Simulation summary

At the r2SCAN+rVV10 level, an Ir₂P(111) slab (Fm3̄m) (16.1 Å thick layer) shows a work function of 5.12 eV.
According to PBE+D3(BJ), an orthorhombic SnCa₂(001) slab (19.2 Å thick layer) has a work function of 3.24 eV.